LAK predicts that RbCsH2Br4 (space group #97) has an atomic volume of 32 Å³ per atom.
DFT (LDA) predicts that CsKNa2Te2 (cesium potassium sodium telluride) (space group #164) has an atomic volume of 34 Å³ per atom.
HSE06+D3 gives NaH2N (space group P-421m) (-0.5% biaxial strain in the (001) plane) (remark: doubtful: two programs disagree under rVV10) a c-axis lattice parameter of 4.142 angstrom.
DFT-HSE06 gives ScZr2MgN (scandium zirconium magnesium nitride) (space group #123) ((001) plane strained biaxially by +2.4%) a DOS within ~0.2 eV of E_F of 0.383 states/eV per atom, a total energy per atom referenced to zero strain of 18.14 meV/atom and a direction-averaged in-plane stress σ_ip (positive for tension) of 6.270 GPa.
HSEsol gives TaRu5Al4 intermetallic (space group #123) a DOS within ~0.2 eV of E_F of 0.405 states/eV per atom.
SevenNet-0 (machine-learned potential) predicts that La2InGe (space group Amm2) has a G_VRH of 13.94 GPa, a VRH-averaged elastic modulus E of 38.57 GPa, a polycrystalline Poisson's ratio ν (Hill average) of 0.383, a longitudinal wave speed c_L in a polycrystal of 3.384 km s⁻¹, a polycrystalline transverse sound velocity of 1.472 km s⁻¹ and a Debye characteristic temperature from elastic data of 159.3 K.
DFT-PBEsol predicts that Ta3Cr intermetallic (space group #123) ((100) plane strained biaxially by +1%) has a DOS within ~0.2 eV of E_F of 1.223 states/eV per atom, a mean Fermi speed of 4.370 10⁵ m/s, a total energy per atom referenced to zero strain of 2.390 meV/atom and a direction-averaged in-plane stress σ_ip (positive for tension) of 2.208 GPa.
DFT-PBEsol gives Zr2NbPd (space group P4/mmm) (remark: without LO-TO splitting) a highest-frequency Γ mode without LO–TO splitting of 206 cm^-1.
DFT-HSE06 gives Ga2ZnSiAs4 (space group #121) ((100) plane strained biaxially by +1%) (remark: without LO-TO splitting) a highest-frequency Γ mode without LO–TO splitting of 388 cm^-1.
DFT-HSE06 gives BiSb7 (bismuth antimonide) (space group #160) a computed VBM–CBM gap of 0.0 eV.
PET-OMat-S (machine-learned potential) predicts that VRuNi intermetallic (space group #187) has a lowest optical phonon frequency at Γ (imaginary shown as negative) of -61.03 cm^-1.
DFT-HSE06 gives SrMgAl2 intermetallic (space group #160) a DOS within ~0.2 eV of E_F of 0.523 states/eV per atom and a mean Fermi speed of 5.542 10⁵ m/s.
mBJ predicts that SnPb3S3Se (space group #160) has a hole effective mass m_h* harmonically averaged over directions of 0.155 mₑ.
DFT-HSE06 gives InAlGa2As4 (indium aluminum gallium arsenide) (space group #38) (remark: without LO-TO splitting) a highest-frequency Γ mode without LO–TO splitting of 356 cm^-1.
PET-OMAD-S (machine-learned potential) predicts that WTi4 intermetallic (space group #12) has a G_VRH of 43.89 GPa, a VRH-averaged elastic modulus E of 117.7 GPa, a polycrystalline Poisson's ratio ν (Hill average) of 0.341, a longitudinal wave speed c_L in a polycrystal of 4.859 km s⁻¹, a polycrystalline transverse sound velocity of 2.387 km s⁻¹ and a Debye characteristic temperature from elastic data of 315.5 K.
DFT-r2SCAN gives 1T-PtTe2 (+0.5% [11-20] uniaxial strain) (remark: without LO-TO splitting) a highest-frequency Γ mode without LO–TO splitting of 168 cm^-1.